When rhombohedral Na2ThTeO6 (No. 148) is calculated with r2SCAN, the electron density-of-states effective mass is 1.9 m_e, the effective conduction band density of states (300 K) is 6.5e+19 per cm³, the energy separation to the next conduction band is 1.58 eV, the effective mass of holes is 1.8 m_e, the hole density-of-states effective mass is 4.4 m_e and the effective valence band density of states (300 K) is 2.3e+20 per cm³. When C10H17N3O5S (P21) is calculated with r²SCAN+rVV10, the electron density-of-states effective mass is 5.9 m_e, the effective conduction band density of states (300 K) is 3.6e+20 per cm³, the energy separation to the next conduction band is 0.00 eV, the effective mass of holes is 5.9 m_e, the hole density-of-states effective mass is 9.9 m_e and the effective valence band density of states (300 K) is 7.8e+20 per cm³. We ran r2SCAN on trigonal NaRaCuF6 (No. 149) and found that its electron density-of-states effective mass is 23 m_e, its effective conduction band density of states (300 K) is 2.7e+21 per cm³, its CB1–CB2 separation within the CBM spin channel is 0.00 eV, its effective mass of holes is 40 m_e, its hole density-of-states effective mass is 21 m_e and its effective valence band density of states (300 K) is 2.5e+21 per cm³. When cubic Cs2TlWF6 (No. 225) is calculated with r²SCAN+U, the electron density-of-states effective mass is 1.4 m_e, the effective conduction band density of states (300 K) is 4.1e+19 per cm³, the CB1–CB2 separation within the CBM spin channel is 0.65 eV, the energy of the opposite-spin conduction band minimum above the CBM is 0.20 eV, the effective mass of holes is 28 m_e and the hole density-of-states effective mass is 24 m_e. We ran r²SCAN+U on rhombohedral Li2CoMnCl6 (No. 146) and found that its electron density-of-states effective mass is 14 m_e, its effective conduction band density of states (300 K) is 1.3e+21 per cm³, its CB1–CB2 separation within the CBM spin channel is 0.48 eV, its energy of the opposite-spin conduction band minimum above the CBM is 1.58 eV, its effective mass of holes is 9.0 m_e and its hole density-of-states effective mass is 12 m_e. We ran r2SCAN on hexagonal Ba2RhTaO6 (No. 194) and found that its electron density-of-states effective mass is 8.3 m_e, its effective conduction band density of states (300 K) is 6e+20 per cm³, its energy separation to the next conduction band is 0.00 eV, its effective mass of holes is 4.5 m_e, its hole density-of-states effective mass is 10 m_e and its effective valence band density of states (300 K) is 8.4e+20 per cm³. We ran r2SCAN on monoclinic Li3BaP2 (No. 12) and found that its electron density-of-states effective mass is 2.1 m_e, its effective conduction band density of states (300 K) is 7.8e+19 per cm³, its energy separation to the next conduction band is 0.86 eV, its effective mass of holes is 0.73 m_e, its hole density-of-states effective mass is 1.6 m_e and its effective valence band density of states (300 K) is 5e+19 per cm³. When triclinic C9H11ClN2O (No. 2) is calculated with r²SCAN+rVV10, the electron density-of-states effective mass is 8.3 m_e, the effective conduction band density of states (300 K) is 6e+20 per cm³, the energy separation to the next conduction band is 0.16 eV, the effective mass of holes is 2.2 m_e, the hole density-of-states effective mass is 3.3 m_e and the effective valence band density of states (300 K) is 1.5e+20 per cm³. We ran r2SCAN on PbCu2(TeO3)2Cl2 (P21) and found that its electron density-of-states effective mass is 5.5 m_e, its effective conduction band density of states (300 K) is 3.2e+20 per cm³, its CB1–CB2 separation within the CBM spin channel is 0.00 eV, its effective mass of holes is 32 m_e, its hole density-of-states effective mass is 11 m_e and its effective valence band density of states (300 K) is 9.5e+20 per cm³. When orthorhombic FrOCN (No. 46) is calculated with r2SCAN, the electron density-of-states effective mass is 0.48 m_e, the effective conduction band density of states (300 K) is 8.3e+18 per cm³, the energy separation to the next conduction band is 1.89 eV, the effective mass of holes is 4.9 m_e, the hole density-of-states effective mass is 5.9 m_e and the effective valence band density of states (300 K) is 3.6e+20 per cm³. When rhombohedral RaSr4Cl10 (No. 166) is calculated with r²SCAN+rVV10, the electron density-of-states effective mass is 0.43 m_e, the effective conduction band density of states (300 K) is 7.2e+18 per cm³, the energy separation to the next conduction band is 0.40 eV, the effective mass of holes is 2.6 m_e, the hole density-of-states effective mass is 4.9 m_e and the effective valence band density of states (300 K) is 2.7e+20 per cm³. When triclinic C14H20CoCuN4O12 (No. 2) is calculated with r²SCAN+rVV10, the electron density-of-states effective mass is 4.8 m_e, the effective conduction band density of states (300 K) is 2.6e+20 per cm³, the CB1–CB2 separation within the CBM spin channel is 0.07 eV, the energy of the opposite-spin conduction band minimum above the CBM is 0.08 eV, the effective mass of holes is 21 m_e and the hole density-of-states effective mass is 11 m_e.